DFT results

[r2SCAN+rVV10] NaS2Tl3 (Pmc2_1): shear modulus = 7 GPa, Young's modulus = 20 GPa
[r2SCAN+rVV10] ClMoO4Sm (C2/m): shear modulus = 16 GPa, Young's modulus = 46 GPa
[r2SCAN+rVV10] LiN4ReSr2 (P2_1/m): shear modulus = 47 GPa, Young's modulus = 120 GPa
[r2SCAN meta-GGA] Ga5In3O12 (Ia-3d): shear modulus = 74 GPa, Young's modulus = 194 GPa
[DFT (PBEsol)] Nb2TaW2 (Cmcm): shear modulus = 68 GPa, Young's modulus = 186 GPa
[r2SCAN meta-GGA] Zr3GeO8 (I-42m): shear modulus = 64.1 GPa, Young's modulus = 175 GPa
[r2SCAN meta-GGA] Fe47GaGe16 (I4/mmm): shear modulus = 72 GPa, Young's modulus = 188 GPa
[r2SCAN meta-GGA] Fe8Al2Si (C2/m): shear modulus = 55 GPa, Young's modulus = 147 GPa